DFT results

1. Ga₃Al₂AsSb₄ (space group R3m, no. 160), -0.8% strain applied along the [0001] axis: PET-MAD-S 1.6 (machine-learned potential) minimum optical phonon frequency ω_min at the Γ point (imaginary modes negative) 33.73 cm-1
2. HfTiSi (space group I4/mmm, no. 139): r2SCAN meta-GGA minimum optical phonon frequency ω_min at the Γ point (imaginary modes negative) 107.6 cm-1
3. Ga₃AlAs₂Sb₂ (space group P3m1, no. 156), ε_biax = -2% in the (112̄0) plane: r2SCAN meta-GGA minimum optical phonon frequency ω_min at the Γ point (imaginary modes negative) 36.63 cm-1
4. BiTeF (space group P3m1, no. 156), +0.8% strain applied along the [112̄0] axis: HSE06+D3 minimum optical phonon frequency ω_min at the Γ point (imaginary modes negative) 73.45 cm-1